First-principles data

At the LAK on r2SCAN geometries level, an O atom (bonded to 1 In, 1 Ga and 1 Zn; 3.56 Å from the defect) at an O vacancy (charge +2; the missing O was bonded to 1 In and 3 Zn; nearest metals In at 2.2 Å, Zn at 2.3 Å, Zn at 2.4 Å, Zn at 2.5 Å and Ga at 3.6 Å) in low-density amorphous InGaZnO4 (5.24 g/cm³) (remark: such values missed their lab check; a learned potential made the glass; includes a lasting rearrangement of the glass) shows a quadrupole coupling C_Q of ¹⁷O of 4.32 MHz.